Simulation summary

α-BeCl₂ (space group Ibam) by HSE -> theoretical bandgap 7.88 eV
trigonal Zr₂BCl₂ (space group P-3m1) by optB86b-vdW -> theoretical bandgap 0.00 eV
monoclinic Al₂HfO₅ (space group P2/m) by DD-r2SCANH with spin-orbit coupling -> theoretical bandgap 6.95 eV
tetragonal ZnBe(SeCN)₄ (space group P-4) by r²SCAN -> theoretical bandgap 3.68 eV
tetragonal Cs₂RbBeI₅ (space group I4/mcm) by r2SCAN+rVV10 -> theoretical bandgap 4.45 eV
rhombohedral Sr₂Mg₇As₆ (space group R-3) by HSE -> theoretical bandgap 1.98 eV
orthorhombic K₂TeS₂ (space group Imm2) by DD-r2SCANH with spin-orbit coupling -> theoretical bandgap 2.22 eV
monoclinic Sb₂(AsO₄)(PO₄) (space group Pm), start: r²SCAN by GW (G0W0@r2SCAN) -> theoretical bandgap 5.73 eV